Cd₃BeTe₄ (space group P-43m), Se-on-Te substitution, 1 in 16
functional: HSE06
a-axis length: 6.297 Å
mean distance between the dopant and the closest atom: 2.276 Å
per-atom volume change ΔV/V0: -1.295 %

tetragonal CdAg₂I₄ (space group I-42m)
functional: HSE06
computed lowest direct band-gap energy E_dir: 2.966 eV

Sn₃Ge₃Si₄ (space group Cm), As-on-Ge substitution (next to 1 Ge, 1 Si and 2 Sn), 1 in 9
functional: HSE06
computed largest energy gap near the Fermi level: 0.605 eV
computed occupied-unoccupied gap: 0.000 eV

CsRbAuP (space group Ama2)
functional: PET-MAD-S 1.6 (machine-learned potential)
mean atomic volume: 33.3 Å³/atom

VRuGa (space group I4mm), (100) surface, 10.5 Å film
functional: PBEsol
surface energy γ: 2.63 J m⁻²

CdAt₃ (space group C2), neutral At monovacancy (site 2 of 4), 32-atom cell, Cd-rich
functional: HSE06
remark: doubtful: it includes the strain energy of another functional's geometry
defect formation energy: 0.60 eV

Nb₂NaKO₆ (space group Pm), N-on-O substitution (site 1 of 6), 1 in 24
functional: SevenNet-0 (machine-learned potential)
energy of substitution: 4.65 eV

Al₄CuRu₄Nb (space group Amm2), (010) surface, 8.4 Å film
functional: PBEsol
WF: 4.83 eV

ZnAuPdSc (space group F-43m), (110) surface, 9.0 Å film
functional: HSE06
remark: doubtful: it includes the strain energy of another functional's geometry
surface energy γ: 1.13 J m⁻²

Sn₂ZnAg₆ (space group Immm)
functional: PBEsol
compression modulus: 89 GPa

Sn₂AgRh₂ (space group P4/mbm), (101) surface, 11.4 Å film
functional: r2SCAN
surface energy γ: 1.26 J m⁻²

ZnCd₂Te₃ (space group Cc)
functional: HSE06
mean atomic volume: 33.1 Å³/atom